Calculated properties

- orthorhombic Mn3Al3SiGe2 (Amm2): MS2 (remark: doubtful: it includes the strain energy of another functional's geometry) ΔE vs. Fmm2 order 0.075 meV/atom
- orthorhombic Ag2HgSnS2Se2 (Amm2): HSE (remark: doubtful: it includes the strain energy of another functional's geometry) ΔE vs. Fmm2 order 1.099 meV/atom
- Cu2HgSnS2Se2 (C2): r²SCAN0 (remark: doubtful: it includes the strain energy of another functional's geometry) ΔE vs. Fmm2 order 9.386 meV/atom
- orthorhombic Mg2Pt4AlGa3 (Pmm2): PET-OMAD-S (machine-learned potential) ΔE vs. Fmm2 order 0.706 meV/atom